| Crystal | Symmetry | Method | Remark | Result |
|---|---|---|---|---|
| KCa₄(BO₃)₃ | Ama2 | r²SCAN | signs depend on the cell's orientation | second-harmonic coefficient (d32) -0.61 pm/V; second-harmonic coefficient (d33) 0.29 pm/V; second-harmonic coefficient (d31) 0.27 pm/V |
| Pu₂Pd₂In | P4/mbm | r²SCAN | without LO-TO splitting | top optical phonon 157 cm⁻¹ |